DFT results

RhCoAl [Fmmm, orthorhombic] was studied in PBEsol+DMFT, where its calculated band gap E$_g$ equals 0.0 eV.
CoAl3 [P63/mmc] (+1.5% uniaxial strain along [0001]) was studied in DFT-PBEsol, where its N(E) within ~0.2 eV of E$_F$ equals 0.215 states/eV per atom, its E$_{strain}$ equals 2.695 meV atom⁻¹ and its uniaxial stress σ (positive in tension) equals 4.078 GPa.
LaRuPbSi [P2$_1$/m, monoclinic] was studied in MACE-MPA-0 (machine-learned potential) (remark: without LO-TO splitting), where its highest-frequency Γ mode without LO–TO splitting equals 361 cm⁻¹.
In$_5$Ga$_2$AlN$_8$ [P3m1, trigonal] was studied in PBE0, where its calculated band gap E$_g$ equals 1.9 eV.